Simulation summary

Formula  Space group  Functional  Remark  ΔEf [eV per atom]
Ba₄AsCl₅  Immm  GGA-PBEsol  -  -2.26
Ti₂Nb₃CN₄  P-6m2  r²SCAN  -  -1.19
In₂ZrCl₆  P-3m1  LDA  doubtful: it includes the strain energy of another functional's geometry  -1.52
Sr₄N₂ClI  R-3m  PET-OMat-S (machine-learned potential)  -  -1.35
W₂Mo₂Ir₃Pt  Cmm2  GGA-PBEsol  -  -0.34
Ta2V3C2N3  P-6m2  r²SCAN  -  -0.84
Zn3HgS3Se  Amm2  HSE  -  -0.76
Ba₂AgCuAs₂  P-6m2  MS2  doubtful: it includes the strain energy of another functional's geometry  -0.77